DFT results

Formula; Case; Method; Remark; Si–C distance (attacked atom to leaving atom) [Å]; Si–Br_mol distance at the attacked Si [Å]; d(Br_molecule–H_transferred) [Å]; Distance d(C–H) between the leaving and transferred atoms [Å]
H-free a-SiO_xC_y with 9 at.% C (cell composition Si42C10O64); reaction Si-C + HBr → Si-Br + H-C of one molecule with one Si-C bond, at one 1.97 Å bond picked for a low product, with the attacked Si bonded to 3 O and 1 C, and the leaving C to 4 Si at angles of 100°, 110° and 111° to the bond, with the molecule beside it, before it reacts; r²SCAN+rVV10; the glass is a bond-switching model; 1.97; 5.15; 1.43; 5.30